With r²SCAN, we obtain for the yttrium-fluorine pair (Y_Ti–F_O) in anatase (titanium dioxide) (net charge 0 e) (remark: such values missed their lab check, which had only other elements) a ΔEB(Ti 2p) relative to the perfect crystal (initial state, mean of 2 atoms 2.5 Å from the defect centre) of -0.22 eV and a ΔEB(Ti 2p) w.r.t. perfect bulk (initial-state approx., 1 atom, 4.1 Å from defect center) of -0.14 eV.